1. Si nitride Si-N bond cleavage by HF + H$_{3}$O⁺ (Si(OH)$_{3}$-NHSiF$_{3}$ cluster, water as solvent), 3 additional explicit water molecules, 1 M preassociated etchant, alternative associative pathway, not the lowest path found: PBE0-D3(BJ)/SMD//B3LYP-D4 (remark: this method missed its lab check; ωB97M-V's Si-N barriers are far below those from measured etch rates) Gibbs energy of activation at 25 °C taken as the largest increase from the reactants or any preceding minimum 61.9 kJ/mol
2. In-P bond oxidation in an aqueous medium with H$_{2}$O$_{2}$ as the oxidizing agent (InP represented by an In(OH)$_{2}$(H$_{2}$O)-PH$_{2}$ cluster), 3 addl. explicit H2O, 1 M etchant, alt. path (not lowest found), stepwise oxidation: LC-ωPBE-D3(BJ)/SMD//B3LYP-D4 (remark: this method missed its lab check; the metal has fewer neighbors than in many solids, so may react far more easily than its film; the metal may hold too few waters; ωB97M-V's barriers on metals are below measured ones) Gibbs energy of activation at 25 °C taken as the largest increase from the reactants or any preceding minimum 152.8 kJ/mol
3. HCl attack on a TaO(OH)$_{2}$-OTaO(OH)$_{2}$ cluster representing Ta$_{2}$O$_{5}$ with Ta–O bond rupture in aqueous medium, 3 additional explicit water molecules, 1 M pre-associated etchant, alternative to the lowest pathway found, incoming group binds to the metal first: ωB97M-V/SMD//B3LYP-D4 (remark: this method missed its lab check; rough, as a constrained structure stands in for a saddle; the metal has fewer neighbors than in many solids, so may react far more easily than its film; the metal may hold too few waters; ωB97M-V's barriers on metals are below measured ones; forms with a further bridge, which can be much lower, were left out) Gibbs energy of activation at 25 °C taken as the largest increase from the reactants or any preceding minimum 46.9 kJ/mol
4. the aqueous cleavage of the Si-N bond of Si(OH)3-NHSiH3 (a cluster model of silicon nitride) by H2O2 (keeping its O-O bond), 3 further explicit waters, etchant at 1 mol/L, an alternative to the lowest path found, associative path: ωB97M-V/C-PCM//B3LYP-D4 (remark: this method missed its lab check; ωB97M-V's Si-N barriers are far below those from measured etch rates) Gibbs energy of activation at 25 °C taken as the largest increase from the reactants or any preceding minimum 98.4 kJ/mol
5. the aqueous cleavage of the Si-O bond of Si(OSiH3)2F-OSiH3 (a cluster model of SiO2) by HF with acetic acid, 3 further explicit waters, etchant at 1 mol/L, its parts already together, associative path: r²SCAN-D4/SMD//B3LYP-D4 (remark: this method missed its lab check) Gibbs energy of activation at 25 °C taken as the largest increase from the reactants or any preceding minimum 42.1 kJ/mol, per-bond log10 TST rate (rate in s⁻¹) for 1 M preassociated etchant at T = 25 °C 5.4
6. Si-N bond breaking by H2O (aqueous, Si3N4 cluster model Si(NH$_{2}$)(OH)$_{2}$-NHSiH$_{3}$), associative reaction in pure water with 3 more waters included explicitly: LC-ωPBE-D3(BJ)/SMD//B3LYP-D4 (remark: this method missed its lab check; ωB97M-V's Si-N barriers are far below those from measured etch rates) Gibbs energy of activation at 25 °C taken as the largest increase from the reactants or any preceding minimum 44.5 kJ/mol, per-bond log10 TST rate (rate in s⁻¹) in water alone at T = 25 °C 5.0
7. Si–Si bond oxidation in SiH$_{2}$F-SiH$_{3}$ (Si cluster model) by aqueous HO$_{2}$⁻, 3 addl. explicit H2O, 1 M etchant, alt. path (not lowest found), stepwise oxidation: ωB97M-V/C-PCM//B3LYP-D4 (remark: this method missed its lab check; rough, as a constrained structure stands in for a saddle) Gibbs energy of activation at 25 °C taken as the largest increase from the reactants or any preceding minimum 33.6 kJ/mol
8. H$_{3}$PO$_{4}$-facilitated splitting of the Si–N linkage of Si(NH$_{2}$)$_{3}$-NHSi(NH$_{2}$)$_{3}$ (a molecular model of silicon nitride) by water in aqueous media, microsolvated by 3 extra waters, 1 mol/L etchant, associative route, not the most favorable path found: LC-ωPBE-D3(BJ)/SMD//B3LYP-D4 (remark: this method missed its lab check; ωB97M-V's Si-N barriers are far below those from measured etch rates) Gibbs energy of activation at 25 °C taken as the largest increase from the reactants or any preceding minimum 48.6 kJ/mol
9. the aqueous cleavage of the Ge-Si bond of GeH(SiH3)2-SiH3 (a cluster model of SiGe) by F⁻, 3 further explicit waters, etchant at 1 mol/L, an alternative to the lowest path found, direct path with no adduct: LC-ωPBE-D3(BJ)/SMD//B3LYP-D4 (remark: this method missed its lab check; rough, as a constrained structure stands in for a saddle; ωB97M-V's barriers for Ge and SiGe are far above those from measured etch rates) Gibbs energy of activation at 25 °C taken as the largest increase from the reactants or any preceding minimum 196.7 kJ/mol
10. cleavage of the Si–O bond by aqueous OH⁻ in the Si(OSiH$_{3}$)(OH)F-OSiH$_{3}$ cluster model of SiO$_{2}$, microsolvated by 3 extra waters, 1 mol/L etchant, associative route, not the most favorable path found: DLPNO-CCSD(T)/CBS//B3LYP-D4 plus ωB97M-V/SMD solvation (remark: this method missed its lab check) Gibbs energy of activation at 25 °C taken as the largest increase from the reactants or any preceding minimum 74.0 kJ/mol
11. the aqueous cleavage of the Ga-N bond of Ga(OH)2(H2O)-NH2 (a cluster model of GaN) by water, 3 further explicit waters, in pure water, hydrolysis: ωB97M-V/SMD//B3LYP-D4 (remark: this method missed its lab check; the metal has fewer neighbors than in many solids, so may react far more easily than its film; the metal may hold too few waters; ωB97M-V's barriers on metals are below measured ones) Gibbs energy of activation at 25 °C taken as the largest increase from the reactants or any preceding minimum 48.6 kJ/mol, per-bond log10 TST rate (rate in s⁻¹) in water alone at T = 25 °C 4.3
12. aqueous oxidation of the Si-Si bond of SiH(OH)-SiH2 in the ring SiH(OH)(SiH2)4 (a cluster model of amorphous silicon) by H2O2, 3 addl. explicit H2O, 1 M etchant, alt. path (not lowest found), stepwise oxidation: PBE0-D3(BJ)/SMD//B3LYP-D4 (remark: this method missed its lab check) Gibbs energy of activation at 25 °C taken as the largest increase from the reactants or any preceding minimum 72.4 kJ/mol